DFT results

1. Hf<sub>3</sub>TaSiC (Aem2): r2SCAN D<sub>calc</sub> 13.12 g/cm3, nearest-neighbor distance averaged over all atoms 2.524 angstrom, a 8.596 angstrom, b lattice parameter 5.101 angstrom, c-axis lattice parameter 8.738 angstrom, average distance from C to its 10 nearest neighbors 2.541 angstrom
2. CaLa<sub>2</sub>RhS<sub>6</sub> (R-3): r2SCAN D<sub>calc</sub> 4.421 g/cm3, nearest-neighbor distance averaged over all atoms 2.515 angstrom, a 7.185 angstrom, c-axis lattice parameter 15.45 angstrom, mean S NN distance 2.379 angstrom
3. Ta6SnAu (Pm-3): r2SCAN D<sub>calc</sub> 16.07 g/cm3, nearest-neighbor distance averaged over all atoms 2.687 angstrom, average distance from Sn to its 12 nearest neighbors 2.941 angstrom, average distance from Au to its 12 nearest neighbors 2.931 angstrom
4. Ti<sub>4</sub>Ni<sub>5</sub>Ag<sub>3</sub>Al<sub>4</sub> (P-43m): r2SCAN D<sub>calc</sub> 6.804 g/cm3, nearest-neighbor distance averaged over all atoms 2.566 angstrom, a 6.070 angstrom, average distance from Ag to its 8 nearest neighbors 2.663 angstrom, average distance from Ni to its 8 nearest neighbors 2.611 angstrom
5. Ti<sub>2</sub>Cr<sub>2</sub>Al<sub>7</sub>Ga<sub>5</sub> (I-42m): PBEsol D<sub>calc</sub> 5.179 g/cm3, nearest-neighbor distance averaged over all atoms 2.660 angstrom, a 5.325 angstrom, c-axis lattice parameter 16.67 angstrom, average distance from Al to its 12 nearest neighbors 2.755 angstrom, average distance from Ga to its 12 nearest neighbors 2.767 angstrom
6. Ba<sub>4</sub>GeTeBr<sub>2</sub> (P2/m): r2SCAN D<sub>calc</sub> 4.571 g/cm3, nearest-neighbor distance averaged over all atoms 3.346 angstrom, a 8.308 angstrom, b lattice parameter 4.920 angstrom, c-axis lattice parameter 8.600 angstrom, conventional unit-cell parameter β 110.0 degrees
7. Rb<sub>3</sub>Ag<sub>3</sub>As<sub>2</sub> (R-3m): HSE06 D<sub>calc</sub> 4.879 g/cm3, nearest-neighbor distance averaged over all atoms 2.958 angstrom, a 6.279 angstrom, c-axis lattice parameter 21.83 angstrom, average distance from Rb to its 14 nearest neighbors 3.850 angstrom
8. Sr<sub>2</sub>CaAsPO<sub>8</sub> (R3m): r2SCAN D<sub>calc</sub> 4.395 g/cm3, nearest-neighbor distance averaged over all atoms 1.796 angstrom, a 5.464 angstrom, c-axis lattice parameter 19.70 angstrom, average distance from P to its 4 nearest neighbors 1.547 angstrom, average distance from As to its 4 nearest neighbors 1.687 angstrom
9. W<sub>3</sub>Se<sub>5</sub>Te (Cm): HSE06+D3 D<sub>calc</sub> 9.344 g/cm3, nearest-neighbor distance averaged over all atoms 2.535 angstrom, a 5.722 angstrom, b lattice parameter 9.909 angstrom, c-axis lattice parameter 6.991 angstrom, conventional unit-cell parameter β 105.6 degrees
10. Zr<sub>4</sub>Pd<sub>3</sub>PtSnGeSi<sub>2</sub> (Cm): HSE06 D<sub>calc</sub> 8.034 g/cm3, nearest-neighbor distance averaged over all atoms 2.618 angstrom, a 15.07 angstrom, b lattice parameter 8.690 angstrom, c-axis lattice parameter 8.708 angstrom, conventional unit-cell parameter β 125.2 degrees
11. NiPt<sub>7</sub>Al<sub>4</sub> (Pm): r2SCAN D<sub>calc</sub> 14.91 g/cm3, nearest-neighbor distance averaged over all atoms 2.533 angstrom, a 5.343 angstrom, b lattice parameter 4.047 angstrom, c-axis lattice parameter 7.892 angstrom, conventional unit-cell parameter β 90.25 degrees
12. Ca<sub>3</sub>Bi<sub>3</sub>As<sub>2</sub>PSe<sub>2</sub>S (P1): HSE06 D<sub>calc</sub> 5.878 g/cm3, nearest-neighbor distance averaged over all atoms 2.814 angstrom, a 7.214 angstrom, b lattice parameter 7.216 angstrom, c-axis lattice parameter 7.405 angstrom, average distance from S to its 6 nearest neighbors 2.975 angstrom
13. Ge<sub>6</sub>TeS<sub>5</sub> (Cm): PBEsol D<sub>calc</sub> 4.857 g/cm3, nearest-neighbor distance averaged over all atoms 2.554 angstrom, a 6.864 angstrom, b lattice parameter 11.50 angstrom, c-axis lattice parameter 6.629 angstrom, conventional unit-cell parameter β 108.9 degrees
14. Co<sub>2</sub>PdNiGe<sub>8</sub> (C2): r2SCAN D<sub>calc</sub> 7.947 g/cm3, nearest-neighbor distance averaged over all atoms 2.454 angstrom, a 5.721 angstrom, b lattice parameter 11.04 angstrom, c-axis lattice parameter 5.716 angstrom, conventional unit-cell parameter β 90.06 degrees
15. Ga<sub>3</sub>AlSb<sub>2</sub>As<sub>2</sub> (Amm2): r2SCAN D<sub>calc</sub> 5.059 g/cm3, nearest-neighbor distance averaged over all atoms 2.529 angstrom, a 4.181 angstrom, b lattice parameter 8.360 angstrom, c-axis lattice parameter 11.82 angstrom, average distance from Sb to its 4 nearest neighbors 2.622 angstrom
16. Ta8Ag3Au (P1): r2SCAN D<sub>calc</sub> 15.24 g/cm3, nearest-neighbor distance averaged over all atoms 2.762 angstrom, a 5.490 angstrom, b lattice parameter 6.803 angstrom, c-axis lattice parameter 7.126 angstrom, average distance from Au to its 14 nearest neighbors 3.063 angstrom